cesium titanium iodide Cs2TiI5 (I4mm, no. 107) | r²SCAN+U+rVV10 | mean Bader atomic volume of cesium 41.1 Å3 | mean Bader atomic volume of titanium 12.6 Å3 | mean Bader atomic volume of iodine 52.2 Å3
intermetallic YSc3 (Cmcm, no. 63) | r²SCAN | mean Bader atomic volume of yttrium 26.1 Å3 | mean Bader atomic volume of scandium 25.7 Å3
intermetallic LaTi2Al20 (Fd-3m, no. 227) | r²SCAN | mean Bader atomic volume of lanthanum 21.4 Å3 | mean Bader atomic volume of titanium 11.4 Å3 | mean Bader atomic volume of aluminum 17.5 Å3
aluminum tin selenide Al4SnSe7 (Pc, no. 7) | r²SCAN+rVV10 | mean Bader atomic volume of aluminum 6.2 Å3 | mean Bader atomic volume of tin 32.1 Å3 | mean Bader atomic volume of selenium 37.1 Å3
praseodymium iridium oxide Pr2Ir2O7 (Fd-3m, no. 227) | r²SCAN | mean Bader atomic volume of praseodymium 16.3 Å3 | mean Bader atomic volume of iridium 12.9 Å3 | mean Bader atomic volume of oxygen 12.0 Å3
intermetallic Ti2Co4Ga3 (P-3m1, no. 164) | r²SCAN | mean Bader atomic volume of titanium 9.7 Å3 | mean Bader atomic volume of cobalt 13.6 Å3 | mean Bader atomic volume of gallium 13.9 Å3
intermetallic ScZnSn (P63/mmc, no. 194) | r²SCAN | mean Bader atomic volume of scandium 12.9 Å3 | mean Bader atomic volume of zinc 18.0 Å3 | mean Bader atomic volume of tin 28.5 Å3
magnesium aluminum boride MgAl2B28 (Cm, no. 8) | r²SCAN | mean Bader atomic volume of magnesium 5.5 Å3 | mean Bader atomic volume of aluminum 4.7 Å3 | mean Bader atomic volume of boron 8.1 Å3
rubidium potassium zinc arsenide RbKZn2As2 (P-3m1, no. 164) | r²SCAN+rVV10 | mean Bader atomic volume of rubidium 28.4 Å3 | mean Bader atomic volume of potassium 21.6 Å3 | mean Bader atomic volume of zinc 19.8 Å3 | mean Bader atomic volume of arsenic 35.4 Å3
scandium oxide Sc16O15 (R-3m, no. 166) | r²SCAN | mean Bader atomic volume of scandium 10.5 Å3 | mean Bader atomic volume of oxygen 12.3 Å3
Na3Ba2B6O12F (P63/m) | r²SCAN | mean Bader atomic volume of sodium 8.5 Å3 | mean Bader atomic volume of barium 23.7 Å3 | mean Bader atomic volume of boron 1.6 Å3 | mean Bader atomic volume of oxygen 16.4 Å3 | mean Bader atomic volume of fluorine 15.7 Å3
Li3Tl (Fm-3m) | r²SCAN | mean Bader atomic volume of lithium 4.1 Å3 | mean Bader atomic volume of thallium 60.9 Å3
Cu2Sb-type Mn2Sb | r²SCAN | mean Bader atomic volume of manganese 13.8 Å3 | mean Bader atomic volume of antimony 28.8 Å3
intermetallic Zr4TaGa3 (I4/mcm, no. 140) | r²SCAN | mean Bader atomic volume of zirconium 16.8 Å3 | mean Bader atomic volume of tantalum 19.7 Å3 | mean Bader atomic volume of gallium 22.5 Å3
Sc4AgZn2Ga (R-3m) | r²SCAN | mean Bader atomic volume of scandium 12.2 Å3 | mean Bader atomic volume of silver 27.6 Å3 | mean Bader atomic volume of zinc 23.7 Å3 | mean Bader atomic volume of gallium 27.5 Å3
magnesium iron arsenide MgFe4As12 (Im-3, no. 204) | r²SCAN | mean Bader atomic volume of magnesium 7.3 Å3 | mean Bader atomic volume of iron 11.1 Å3 | mean Bader atomic volume of arsenic 19.7 Å3